[DD-r2SCANH with spin-orbit coupling] In2Cd2Te5 [C2, #5]: computed electronic band gap = 1.48 eV
[r2SCAN+rVV10] In2Zr2Si3Te [P21/m, #11]: computed electronic band gap = 0.00 eV
[HSE06 hybrid DFT] RbNaIn2O4 [R-3m]: computed electronic band gap = 3.65 eV
[HSE06 hybrid DFT] ReBe3O3N2H [Pm, #6]: computed electronic band gap = 1.21 eV
[HSE06+D3] ordered Ge0.25Si0.75 [I-42d, #122]: computed electronic band gap = 1.04 eV
[HSE06 hybrid DFT] WVNa5Se8 [C2, #5]: computed electronic band gap = 1.48 eV
[r2SCAN meta-GGA] Rh12Th2As7 [P-3, #147]: computed electronic band gap = 0.00 eV
[r2SCAN+D4] VSbO4 [P21/m]: computed electronic band gap = 2.32 eV
[HSE06 hybrid DFT] Cu16Y7LiO32 [P2, #3]: computed electronic band gap = 1.32 eV
[r2SCAN meta-GGA] SiC [P-6m2, #187]: computed electronic band gap = 1.11 eV [lab value: SiC (α, P63mc): band gap 2.99 eV (300 K)]
[HSE06 hybrid DFT] Al2Ge2O7 [P-1, #2]: computed electronic band gap = 5.32 eV
[r2SCAN+rVV10] In4SiTe3Se [Pa-3, #205]: computed electronic band gap = 1.25 eV
[HSE06 hybrid DFT] AgGe23O47 [Pm]: computed electronic band gap = 2.50 eV
[DD-r2SCANH with spin-orbit coupling] BaHf(PO4)2 [C2/m]: computed electronic band gap = 8.92 eV
[HSE06 hybrid DFT] Bi4TlRb3Se8 [R-3m, #166]: computed electronic band gap = 1.38 eV
[HSE06 hybrid DFT] NiGeSi2P4 [I-4, #82]: computed electronic band gap = 0.82 eV
[HSE06 hybrid DFT] Be2MgF6 [P43212, #96]: computed electronic band gap = 9.46 eV
[HSE06 hybrid DFT] Be3MgSe4 [P-4m2, #115]: computed electronic band gap = 3.51 eV
[HSE06 hybrid DFT] Rh6In3SbS4 [P2/m]: computed electronic band gap = 0.12 eV
[HSE06 hybrid DFT] GeSi11As [Cm]: computed electronic band gap = 0.72 eV
[DD-r2SCANH with spin-orbit coupling] Ga3F8 [Immm, #71]: computed electronic band gap = 8.96 eV
[HSE06 hybrid DFT] Hf2(CN2)N2 [P-3m1]: computed electronic band gap = 3.55 eV
[HSE06 hybrid DFT] Mg2P3Br [C2/c, #15]: computed electronic band gap = 2.45 eV
[HSE06 hybrid DFT] Al4PdF15 [C2/c, #15]: computed electronic band gap = 2.65 eV
[HSE06 hybrid DFT] GeAs2O5 [P21, #4]: computed electronic band gap = 4.98 eV
[r2SCAN meta-GGA] PbSi9O20 [I-4, #82]: computed electronic band gap = 3.24 eV
[r2SCAN+rVV10] Zn11Mg3O14 [R3, #146]: computed electronic band gap = 2.18 eV
[HSE06 hybrid DFT] WAl2O6 [P-31m, #162]: computed electronic band gap = 3.80 eV
[r2SCAN meta-GGA] Ag4GaTa3O12 [P21/m]: computed electronic band gap = 0.00 eV
[r2SCAN meta-GGA] SrPdBN [P4/nmm]: computed electronic band gap = 0.00 eV
[HSE06 hybrid DFT] Zr4O6(OH)4·H2O [C2/c, #15]: computed electronic band gap = 5.51 eV
[r2SCAN meta-GGA] Ga2AuCo3 [Pmma, #51]: computed electronic band gap = 0.00 eV